Calculated properties

## Bi₄As₂Se₃ (space group P-3m1, No. 164)
HSE06+D3 results
net moment: 0.00 μB per atom

## yttrium silver telluride Y₅AgTe₄ (space group I4/m, No. 87)
HSE results
calculated band gap: 0.00 eV